DFT results

| Compound | Method | Shortest Y-H distance (centre to ligand) [Å] | Longest Y-H distance (centre to ligand) [Å] | Intrinsic atomic orbital charge on the central Y [e] | Bader charge on the central Y [e] | Distance between the two central atoms [Å] |
|---|---|---|---|---|---|---|
| gaseous [YH3]2 | PBE0-D3(BJ) | 1.994 | 2.128 | 0.98 | 1.92 | 2.747 |